Compound & Space group & Case & Theory & Remark & Calculated energy band gap [eV] & measured \\
\hline
La4PtO8 & Cmmm & on the lattice of La4NiO8 & HSE & - & 2.90 & - \\
NiAg$_{2}$Cu$_{2}$Ir$_{2}$ & P1, no. 1 & ordered, space group Cm, 46% unlike pairs & HSE & - & 0.00 & - \\
Mg3FeO4 & Cmmm & - & r²SCAN+rVV10 & not the ground state & 0.96 & - \\
B1 aluminium nitride & - & uniaxial strain ε = -0.75% along [001] & WC & - & 4.62 & unstrained AlN (2H, P63mc): band gap 6.2 eV (300 K) \\